{"formula": "Ca2Co3Cd", "sg": "R-3m, #166", "case": "up-up-down spin configuration", "xc": "HISS", "density of states within about 0.2 eV of the Fermi energy [states/eV per atom]": 0.343, "spin polarization around the Fermi energy [%]": 12.41, "largest local spin magnetic moment μ_spin [μ_B]": 1.920}
{"formula": "Mg2Sc6N", "sg": "Fm-3m, #225", "xc": "DFT-r2SCAN", "formation energy [eV atom⁻¹]": -0.50}
{"formula": "WZ InAs", "case": "uniaxial [0001] strain of +3%", "xc": "optB88-vdW", "elastic strain energy [meV/atom]": 6.878, "axial stress under uniaxial loading (tensile positive) [GPa]": 2.509}
{"formula": "NiFe8Pt", "sg": "Cmmm, #65", "xc": "PET-OMat-S (machine-learned potential)", "formation energy [eV atom⁻¹]": -0.02}